| compound | symmetry | measured | theory | shear modulus [GPa] | Young's modulus [GPa] |
|---|---|---|---|---|---|
| MnMg$_2$F$_6$ | P-31m, no. 162 | - | r2SCAN+U | 44 | 113 |
| CaNi4As2 | P42/mnm | - | r2SCAN meta-GGA | 65 | 169 |
| Al$_2$MgSiN$_4$ | I-42m, no. 121 | - | r2SCAN+rVV10 | 120 | 300 |
| Cr$_5$S$_8$ | C2/m, no. 12 | - | r2SCAN meta-GGA | 45 | 112 |
| CaB$_2$C$_6$ | Amm2, no. 38 | - | r2SCAN meta-GGA | 85 | 212 |
| V3AsN | Cmcm | - | GGA-PBEsol | 81 | 217 |
| Rh$_8$Ti | I4/mmm, no. 139 | - | r2SCAN meta-GGA | 142 | 361 |
| Cu$_7$Si | Fm-3m, no. 225 | - | r2SCAN meta-GGA | 56 | 151 |
| Os$_4$TaTi$_5$ | P4/mmm, no. 123 | - | r2SCAN meta-GGA | 123 | 313 |
| Co2P2O7 | C2/m | - | r2SCAN+U+rVV10 | 60 | 159 |
| α-AgSbS2 | C2/c | - | r2SCAN+rVV10 | 12 | 31 |
| Ba2InNbO6 | Fm-3m | - | r2SCAN+rVV10 | 90 | 228 |
| Ba2TiOF6 | Cc | - | r2SCAN meta-GGA | 30 | 77 |
| CaWO4 | P2/c | CaWO4 (I41/a): Young's modulus = 96 GPa; CaWO4 (tetragonal, I41/a): shear modulus = 37.23 GPa (293 K, Hill average of measured adiabatic single-crystal elastic constants) | r2SCAN meta-GGA | 36 | 95 |
| ZnTi$_3$C$_2$ | P6$_3$/mmc, no. 194 | - | GGA-PBEsol | 89 | 224 |
| ZnBaLiKF$_6$ | F-43m, no. 216 | - | r2SCAN meta-GGA | 37 | 95 |